DFT results

[DFT (r2SCAN)] IrSiTi in Pnma, no. 62: average energy of a set of vacancies = 2.11 eV